compound & space group & method & ρ [g/cm³] & average nearest-neighbor distance ⟨dNN⟩ [Å] & length of lattice vector a [Å] & lattice parameter c [Å] & average distance from the I site to its 3 nearest neighbors [Å] \\
\hline
F₂I₄Na₃Sc & I4/mmm & r2SCAN & 2.509 & 2.580 & 10.35 & 8.149 & 2.995 \\